Calculated properties

Q: What does optPBE-vdW give for Na2HgSiS4 in I-42m, tetragonal (remark: without LO-TO splitting)?
A: The highest phonon wavenumber at q = 0 (without LO–TO splitting) is 502 cm^-1.

Task: estimate the DFT-PBEsol result for awaruite (Ni3Fe) (-1% uniaxial strain along [110]).
Answer: magnetic moment per atom 1.17 μ_B/atom
Measurements on unstrained Fe0.25Ni0.75 (Pm-3m) find a saturation moment per atom of 1.22 μB (single crystal, 300 K, atomically ordered, volume magnetization).

Q: What does DFT (r2SCAN) give for SrCu2O4 in Pmna, orthorhombic?
A: The theoretical density is 4.835 g/cm3, the avg. NN distance rNN is 1.929 angstrom, the unit-cell edge length a is 5.346 angstrom, the length of lattice vector b is 4.237 angstrom, the unit-cell edge length c is 8.451 angstrom and the ⟨dNN⟩ (Sr site, 8-fold coordination) is 2.575 angstrom.

Q: What does DFT (LDA) give for AlB3N4 in P-43m (-3% uniaxial strain along [111])?
A: The E_strain is 14.29 meV atom⁻¹ and the uniaxial tensile stress (negative in compression) is -22.10 GPa.